DFT results

| compound | space group | case | method | remark | result |
|---|---|---|---|---|---|
| Cu4Ag | I4/m | - | SevenNet-l3i5 (machine-learned potential) | - | ΔE_f 0.07 eV per atom |
| Zr3Ni4 | I4/mmm | - | MACE-MPA-0 (machine-learned potential) | - | lowest zone-centre optic mode frequency (negative when imaginary) 60.12 cm⁻¹ |
| ordered Sn0.25Si0.75O2 | Immm | - | r2SCAN meta-GGA | - | unit-cell parameter a 5.645 angstrom; b 6.039 angstrom; c lattice constant 6.248 angstrom; mass density 5.160 g/cc; avg. NN distance r_NN 1.799 angstrom; minimum first-shell distance around Si 1.755 angstrom |
| O3S | P2_1/c | - | r²SCAN+D3(BJ) | - | first-shell O bond distance (max.) 1.629 angstrom |
| Co3Ni3Ru2 | Pmmm | - | HSE12s | - | N(E) within ~0.2 eV of E_F 0.301 states/eV per atom; spin polarisation in the vicinity of the Fermi level -31.57 %; largest on-site spin moment 2.387 μ_B |
| Mg4CuGa | I422 | - | DFT (PBEsol) | - | cell volume per atom 18.8 Å³/atom |
| MnPSr | P4/nmm | at 1.5 GPa | r2SCAN meta-GGA | doubtful | orbital magnetic moment of the most magnetic element 0.021 μ_B |
| BFe5Ge2 | I4/mcm | - | PET-OMat-S (machine-learned potential) | - | VRH shear modulus G 61.68 GPa; Hill Young's modulus E_H 159.5 GPa; c11 237.7 GPa; c12 114.1 GPa; c13 59.56 GPa; c33 221.4 GPa |
| AlAuLiSc | F-43m | - | MACE-MPA-0 (machine-learned potential) | - | compression modulus 87 GPa |
| ordered Al0.125Sc0.75In0.125N | C2/m | - | PET-OMat-S+D3(BJ) (machine-learned potential) | without LO-TO splitting | ω_max(Γ) 649 cm⁻¹ |
| HgS5SeZn5 | P3m1 | - | PET-OMAD-S (machine-learned potential) | - | VRH shear modulus G 28.35 GPa; Hill Young's modulus E_H 74.92 GPa; c11 106.7 GPa; c12 52.43 GPa; c13 44.18 GPa; c33 135.1 GPa |
| CuGe2P3 | Imm2 | - | PET-OMAD-S (machine-learned potential) | - | cell volume per atom 19.0 Å³/atom |
| Sc2AuTl | P4/mmm | - | PET-MAD-S 1.6 (machine-learned potential) | - | ΔE_f -0.61 eV per atom |
| Fe9Mn3NiPd2 | Cm | cell parameters taken from Mn3Fe9Co2Ni | HSE06 hybrid DFT | - | N(E) within ~0.4 eV of E_F 0.402 states/eV per atom; spin polarisation in the vicinity of the Fermi level -52.49 %; largest on-site spin moment 3.449 μ_B |
| NNbTa | P4/nmm | - | optB88-vdW | - | N(E) within ~0.2 eV of E_F 0.588 states/eV per atom |
| FePt2Ni | Pmmm | - | rVV10 | - | cell volume per atom 14.0 Å³/atom |
| C6H17PN2O5 | P-1 | - | PBEsol+D3(BJ) | - | calculated lowest direct band-gap energy E_dir 4.916 eV |
| Ag2CuF4 | Cmce | (001) in-plane biaxial strain of +1% | SCAN | - | magnetic moment 0.14 μB per atom |
| Co3LaPu4 | I4/mcm | - | r2SCAN meta-GGA | doubtful | magnetic moment 2.61 μB per atom |
| AuIn3O6 | P-1 | at 2 GPa | BLYP+D3(BJ) | - | calculated energy band gap 1.18 eV |
| Cs2LiFeCl6 | Fm-3m | - | SevenNet-l3i5 (machine-learned potential) | not the ground state | VRH shear modulus G 9.35 GPa; Hill Young's modulus E_H 24.93 GPa; c11 31.10 GPa; c12 21.83 GPa; c44 14.91 GPa; VRH Poisson's ratio 0.333 |
| TiSTe | P3m1 | +3.6% biaxial strain in the (0001) plane | r2SCAN meta-GGA | doubtful: the gap is so narrow that the bands may be crossed or inverted | calculated energy band gap 0.04 eV |
| AuBr4Cl2CuRb2 | I4/mmm | - | HSE06 hybrid DFT | - | cell volume per atom 31.9 Å³/atom |
| CrPt6W | Pmm2 | - | PBEsol+DMFT | - | largest screened d-shell local moment in the paramagnetic phase 3.501 μ_B; max. instantaneous d moment 3.759 μ_B |